Calculated properties

At the r²SCAN+rVV10 level, Y4ZnTe3 in Cmmm shows a ratio of the second-greatest to the greatest of the three principal plasma energies of 0.94, a share of sunlight that a flat surface absorbs of 57 %, a transmittance of daylight through a film 10 nm thick of 55 %, a plasmonic quality −ε1/ε2 at 633 nm of 0.00, a reflectance at 633 nm of 34 % and a contrast of the reflectance between polarisations at 633 nm of 3 points.
At the r²SCAN+rVV10 level, orthorhombic CaPdIn in Pnma shows a ratio of the second-greatest to the greatest of the three principal plasma energies of 0.77, a share of sunlight that a flat surface absorbs of 36 %, a transmittance of daylight through a film 10 nm thick of 34 %, a plasmonic quality −ε1/ε2 at 1550 nm of 0.75, a reflectance at 1550 nm of 79 % and a contrast of the reflectance between polarisations at 1550 nm of 8 points.
At the r²SCAN level, Pd6Ag3Sb in C2/m shows a ratio of the second-greatest to the greatest of the three principal plasma energies of 0.81, a share of sunlight that a flat surface absorbs of 35 %, a transmittance of daylight through a film 10 nm thick of 26 %, a plasmonic quality −ε1/ε2 at 633 nm of 0.45, a reflectance at 633 nm of 63 % and a contrast of the reflectance between polarisations at 633 nm of 2 points.
According to r²SCAN, monoclinic WAl₄ in Cm has a ratio of the second-greatest to the greatest of the three principal plasma energies of 0.69, a share of sunlight that a flat surface absorbs of 49 %, a transmittance of daylight through a film 200 nm thick of 0.00 %, a plasmonic quality −ε1/ε2 at 555 nm of 0.00, a reflectance at 555 nm of 51 % and a contrast of the reflectance between polarisations at 555 nm of 7 points.
At the r²SCAN level, η2-CuAl shows a ratio of the second-greatest to the greatest of the three principal plasma energies of 1, a share of sunlight that a flat surface absorbs of 35 %, a transmittance of daylight through a film 10 nm thick of 19 %, a plasmonic quality −ε1/ε2 at 633 nm of 0.00, a reflectance at 633 nm of 50 % and a contrast of the reflectance between polarisations at 633 nm of 4 points.
According to r²SCAN+rVV10, rhombohedral Fe₁₂As₅ in R32 has a ratio of the second-greatest to the greatest of the three principal plasma energies of 0.64, a share of sunlight that a flat surface absorbs of 41 %, a transmittance of daylight through a film 10 nm thick of 24 %, a plasmonic quality −ε1/ε2 at 633 nm of 0.09, a reflectance at 633 nm of 56 % and a contrast of the reflectance between polarisations at 633 nm of 2 points.
At the r²SCAN level, rhombohedral Hf₂AuAl₃ in R-3m shows a ratio of the second-greatest to the greatest of the three principal plasma energies of 0.88, a share of sunlight that a flat surface absorbs of 44 %, a transmittance of daylight through a film 10 nm thick of 22 %, a plasmonic quality −ε1/ε2 at 633 nm of 0.00, a reflectance at 633 nm of 52 % and a contrast of the reflectance between polarisations at 633 nm of 7 points.
According to r²SCAN+rVV10, ZrTi2Bi in P42/mmc has a ratio of the second-greatest to the greatest of the three principal plasma energies of 0.61, a share of sunlight that a flat surface absorbs of 44 %, a transmittance of daylight through a film 200 nm thick of 0.00 %, a plasmonic quality −ε1/ε2 at 555 nm of 0.06, a reflectance at 555 nm of 52 % and a contrast of the reflectance between polarisations at 555 nm of 9 points.
According to r²SCAN, hexagonal WAl₅ in P6₃22 has a ratio of the second-greatest to the greatest of the three principal plasma energies of 1, a share of sunlight that a flat surface absorbs of 45 %, a transmittance of daylight through a film 200 nm thick of 0.00 %, a plasmonic quality −ε1/ε2 at 555 nm of 0.00, a reflectance at 555 nm of 56 % and a contrast of the reflectance between polarisations at 555 nm of 15 points.
At the r²SCAN level, Nb3Si2 in P4/mbm shows a ratio of the second-greatest to the greatest of the three principal plasma energies of 1, a share of sunlight that a flat surface absorbs of 43 %, a transmittance of daylight through a film 10 nm thick of 24 %, a plasmonic quality −ε1/ε2 at 633 nm of 0.00, a reflectance at 633 nm of 55 % and a contrast of the reflectance between polarisations at 633 nm of 0 points.
At the r²SCAN+rVV10 level, orthorhombic Hf₃AlN in Cmcm shows a ratio of the second-greatest to the greatest of the three principal plasma energies of 0.59, a share of sunlight that a flat surface absorbs of 48 %, a transmittance of daylight through a film 10 nm thick of 26 %, a plasmonic quality −ε1/ε2 at 633 nm of 0.00, a reflectance at 633 nm of 49 % and a contrast of the reflectance between polarisations at 633 nm of 8 points.
According to r²SCAN, tetragonal MnAl₂ in I4/mmm has a ratio of the second-greatest to the greatest of the three principal plasma energies of 1, a share of sunlight that a flat surface absorbs of 44 %, a transmittance of daylight through a film 200 nm thick of 0.00 %, a plasmonic quality −ε1/ε2 at 555 nm of 0.00, a reflectance at 555 nm of 47 % and a contrast of the reflectance between polarisations at 555 nm of 1 points.
At the r²SCAN level, tetragonal NbNi₄ in I4/m shows a ratio of the second-greatest to the greatest of the three principal plasma energies of 0.96, a share of sunlight that a flat surface absorbs of 39 %, a transmittance of daylight through a film 10 nm thick of 14 %, a plasmonic quality −ε1/ε2 at 633 nm of 0.00, a reflectance at 633 nm of 59 % and a contrast of the reflectance between polarisations at 633 nm of 1 points.
According to r²SCAN, Mo3Te4 in R-3 has a ratio of the second-greatest to the greatest of the three principal plasma energies of 1, a share of sunlight that a flat surface absorbs of 60 %, a transmittance of daylight through a film 200 nm thick of 0.00 %, a plasmonic quality −ε1/ε2 at 555 nm of 0.00, a reflectance at 555 nm of 38 % and a contrast of the reflectance between polarisations at 555 nm of 4 points.
At the r²SCAN level, Hf2CN in R-3m shows a ratio of the second-greatest to the greatest of the three principal plasma energies of 1, a share of sunlight that a flat surface absorbs of 37 %, a transmittance of daylight through a film 10 nm thick of 71 %, a plasmonic quality −ε1/ε2 at 633 nm of 0.97, a reflectance at 633 nm of 55 % and a contrast of the reflectance between polarisations at 633 nm of 9 points.
According to r²SCAN+rVV10, orthorhombic Ba₂Sn₂Bi in Immm has a ratio of the second-greatest to the greatest of the three principal plasma energies of 0.71, a share of sunlight that a flat surface absorbs of 48 %, a transmittance of daylight through a film 10 nm thick of 34 %, a plasmonic quality −ε1/ε2 at 1550 nm of 0.00, a reflectance at 1550 nm of 52 % and a contrast of the reflectance between polarisations at 1550 nm of 37 points.
According to r²SCAN, tetragonal TiTaC₂ in P4/mmm has a ratio of the second-greatest to the greatest of the three principal plasma energies of 1, a share of sunlight that a flat surface absorbs of 47 %, a transmittance of daylight through a film 10 nm thick of 46 %, a plasmonic quality −ε1/ε2 at 633 nm of 0.00, a reflectance at 633 nm of 32 % and a contrast of the reflectance between polarisations at 633 nm of 2 points.
According to r²SCAN, L10 NiPt in P4/mmm has a ratio of the second-greatest to the greatest of the three principal plasma energies of 1, a share of sunlight that a flat surface absorbs of 27 %, a transmittance of daylight through a film 10 nm thick of 19 %, a plasmonic quality −ε1/ε2 at 633 nm of 0.74, a reflectance at 633 nm of 72 % and a contrast of the reflectance between polarisations at 633 nm of 3 points.
At the r²SCAN+rVV10 level, orthorhombic Y₂GeAs in Cmcm shows a ratio of the second-greatest to the greatest of the three principal plasma energies of 0.63, a share of sunlight that a flat surface absorbs of 58 %, a transmittance of daylight through a film 10 nm thick of 36 %, a plasmonic quality −ε1/ε2 at 633 nm of 0.00, a reflectance at 633 nm of 34 % and a contrast of the reflectance between polarisations at 633 nm of 2 points.
According to r²SCAN, orthorhombic La₃In₇ in Cmmm has a ratio of the second-greatest to the greatest of the three principal plasma energies of 0.74, a share of sunlight that a flat surface absorbs of 31 %, a transmittance of daylight through a film 10 nm thick of 21 %, a plasmonic quality −ε1/ε2 at 633 nm of 0.62, a reflectance at 633 nm of 70 % and a contrast of the reflectance between polarisations at 633 nm of 2 points.
According to r²SCAN, orthorhombic Er₂Cu₂Pb in Cmmm has a ratio of the second-greatest to the greatest of the three principal plasma energies of 0.56, a share of sunlight that a flat surface absorbs of 40 %, a transmittance of daylight through a film 200 nm thick of 0.00 %, a plasmonic quality −ε1/ε2 at 555 nm of 0.00, a reflectance at 555 nm of 46 % and a contrast of the reflectance between polarisations at 555 nm of 6 points.
According to r²SCAN, tetragonal ZrTaSb in I4/mmm has a ratio of the second-greatest to the greatest of the three principal plasma energies of 1, a share of sunlight that a flat surface absorbs of 46 %, a transmittance of daylight through a film 10 nm thick of 22 %, a plasmonic quality −ε1/ε2 at 633 nm of 0.00, a reflectance at 633 nm of 55 % and a contrast of the reflectance between polarisations at 633 nm of 2 points.
According to r²SCAN, rhombohedral Pr₂Th₃ in R-3m has a ratio of the second-greatest to the greatest of the three principal plasma energies of 1, a share of sunlight that a flat surface absorbs of 24 %, a plasmonic quality −ε1/ε2 at 1064 nm of 0.38, a reflectance at 1064 nm of 75 % and a contrast of the reflectance between polarisations at 1064 nm of 5 points.
According to r²SCAN+rVV10, trigonal Bi₂Ga₂Se₅ in P-3m1 (remark: only rough, in a semimetal) has a ratio of the second-greatest to the greatest of the three principal plasma energies of 1.
According to r²SCAN, orthorhombic TaCoB₂ in Pnma has a ratio of the second-greatest to the greatest of the three principal plasma energies of 0.98, a share of sunlight that a flat surface absorbs of 43 %, a transmittance of daylight through a film 10 nm thick of 27 %, a plasmonic quality −ε1/ε2 at 555 nm of 0.00, a reflectance at 555 nm of 48 % and a contrast of the reflectance between polarisations at 555 nm of 7 points.
According to r²SCAN, C15b YMgNi₄ has a ratio of the second-greatest to the greatest of the three principal plasma energies of 1, a share of sunlight that a flat surface absorbs of 37 %, a transmittance of daylight through a film 10 nm thick of 31 %, a plasmonic quality −ε1/ε2 at 800 nm of 0.316, a reflectance at 800 nm of 67 % and a contrast of the reflectance between polarisations at 800 nm of 0 points.
At the r²SCAN level, CoPtO₂ delafossite shows a ratio of the second-greatest to the greatest of the three principal plasma energies of 1, a share of sunlight that a flat surface absorbs of 48 %, a transmittance of daylight through a film 10 nm thick of 29 %, a plasmonic quality −ε1/ε2 at 633 nm of 0.00, a reflectance at 633 nm of 44 % and a contrast of the reflectance between polarisations at 633 nm of 13 points.
At the r²SCAN level, tetragonal Fe₂BiO in I4₁/amd shows a ratio of the second-greatest to the greatest of the three principal plasma energies of 1, a share of sunlight that a flat surface absorbs of 41 %, a transmittance of daylight through a film 200 nm thick of 0.00 %, a plasmonic quality −ε1/ε2 at 555 nm of 0.11, a reflectance at 555 nm of 57 % and a contrast of the reflectance between polarisations at 555 nm of 1 points.
At the r²SCAN level, rhombohedral Zr₆RuO in R-3 shows a ratio of the second-greatest to the greatest of the three principal plasma energies of 1, a share of sunlight that a flat surface absorbs of 40 %, a transmittance of daylight through a film 10 nm thick of 20 %, a plasmonic quality −ε1/ε2 at 633 nm of 0.06, a reflectance at 633 nm of 57 % and a contrast of the reflectance between polarisations at 633 nm of 2 points.
According to r²SCAN, tetragonal Hf₂Si in I4/mcm has a ratio of the second-greatest to the greatest of the three principal plasma energies of 0.57, a share of sunlight that a flat surface absorbs of 47 %, a transmittance of daylight through a film 10 nm thick of 26 %, a plasmonic quality −ε1/ε2 at 633 nm of 0.00, a reflectance at 633 nm of 49 % and a contrast of the reflectance between polarisations at 633 nm of 2 points.
At the r²SCAN level, Heusler Ni₂HfAl in Fm-3m shows a ratio of the second-greatest to the greatest of the three principal plasma energies of 1, a share of sunlight that a flat surface absorbs of 46 %, a transmittance of daylight through a film 10 nm thick of 33 %, a plasmonic quality −ε1/ε2 at 633 nm of 0.00, a reflectance at 633 nm of 33 % and a contrast of the reflectance between polarisations at 633 nm of 0 points.
At the r²SCAN level, tetragonal SrCu₉Zn₂ in I4₁/amd shows a ratio of the second-greatest to the greatest of the three principal plasma energies of 0.81, a share of sunlight that a flat surface absorbs of 21 %, a transmittance of daylight through a film 10 nm thick of 41 %, a plasmonic quality −ε1/ε2 at 633 nm of 2.30, a reflectance at 633 nm of 83 % and a contrast of the reflectance between polarisations at 633 nm of 3 points.